LiBiO3 in R-3c, no. 167; r2SCAN; volume 11.9 Å³/atom
Hf4Mn7Si6 in Im-3m; PBE; volume 14.3 Å³/atom
PtNi5Al2 in R-3m, no. 166, at 6 GPa; WC; density of states within about 0.2 eV of the Fermi level 0.749 states/eV per atom
TaCrMo2N4 in P-6m2, no. 187, ε_[11-20] = -0.75%, uniaxial; PET-OMat-S (machine-learned potential); energy relative to the unstrained cell 0.826 meV/atom; uniaxial stress, positive in tension -3.617 GPa
Pd2CuAg in C2/m, no. 12; EAM (force field); shear modulus (Hill average) 40.85 GPa; Young's modulus (Hill average) 112.8 GPa; Poisson's ratio (Hill average) 0.381; longitudinal speed of sound in a polycrystal 4.416 km/s; transverse speed of sound in a polycrystal 1.938 km/s; elastic Debye temperature 266.1 K
Ga2B2N3As in Pmm2, no. 25, at 8 GPa; GLLB-SC; mean electron effective mass 0.51 m_e
SnP3 in R-3m, no. 166, ε_[0001] = +4.5%, uniaxial; r2SCAN; density of states within about 0.2 eV of the Fermi level 0.207 states/eV per atom; energy relative to the unstrained cell 4.664 meV/atom; uniaxial stress, positive in tension 1.365 GPa
Ti3S2Se4, 2D sheet; LDA; density of states within about 0.2 eV of the Fermi level 0.283 states/eV per atom
BAl2As2Sb in Cm, no. 8; LAK (remark: doubtful); hole mass (harmonic mean over directions) 0.207 m_e
GaAlAsSb in Pmm2; PBE (remark: doubtful: the gap is so narrow that the bands may be crossed or inverted); calculated smallest direct gap 0.203 eV
6H-ZnS in P63mc, no. 186, ε_[0001] = -4.5%, uniaxial; Stillinger-Weber (force field); energy relative to the unstrained cell 9.882 meV/atom; uniaxial stress, positive in tension -3.877 GPa
K3VSi2O7 in Cmcm, no. 63; PBE+U; largest spin moment on one atom 1.880 μB
CoPd in P-6m2, no. 187; PBEsol (remark: doubtful: the k-mesh, or the interpolation on it, may be too coarse); largest spin moment on one atom 2.006 μB; vs observed: CoPd (phase not stated): ordered moment 2 μB (for Co, neutron diffraction)
W2NbMoGe2Si6 in Pm, no. 6, (001) plane strained biaxially by +2%, remaining dimensions unchanged; PBEsol; mean distance to the nearest neighbour 2.625 Å; shortest distance from W to its first shell of neighbours 2.606 Å; longest distance from W to its first shell of neighbours 2.734 Å
Cu2PF in P-4m2, no. 115; SevenNet-0 (machine-learned potential) (remark: without LO-TO splitting); highest zone-center phonon frequency 367 cm-1
AgAuSn in I4mm, no. 107; PBEsol; density 12.17 g/cm³; mean distance to the nearest neighbour 2.825 Å; lattice constant a 3.674 Å; lattice constant c 8.563 Å; mean distance from the Au site to its 12 nearest neighbours 3.060 Å
cubic LaAlO3, +1.6% equibiaxial strain in (001); PBEsol; mean electron effective mass 0.51 m_e
HfZrH4 in Fd-3m, no. 227; PET-MAD-S 1.6 (machine-learned potential); shear modulus (Hill average) 25.46 GPa; Young's modulus (Hill average) 70.66 GPa; highest zone-centre vibration of the computed cell 1313 cm⁻¹; energy relative to the R-3m order -0.132 meV/atom; Poisson's ratio (Hill average) 0.387
GeSi5N8 in Pm, no. 6, ε_[100] = -2%, uniaxial; PBE; longest distance from N to its first shell of neighbours 1.839 Å; mean transverse strain 0.546 %
Ta2NbC3 in Ima2, no. 46, in the Ta2NbN3 lattice; LDA; density of states within about 0.4 eV of the Fermi level 0.571 states/eV per atom
RbYV2O6 in P4/mmm, no. 123; HSE06; net magnetic moment 0.20 μB/atom
In2Ga6Se5S3 in P3m1, no. 156; SevenNet-0+D3(BJ) (machine-learned potential); bulk modulus 31 GPa
NiCo2Al6 in P4/mmm, no. 123, at 4 GPa; PBEsol; volume 14.3 Å³/atom
CaSnMoO6 in P312; SevenNet-0 (machine-learned potential); lowest optical phonon at the zone centre (negative if imaginary) 63.44 cm⁻¹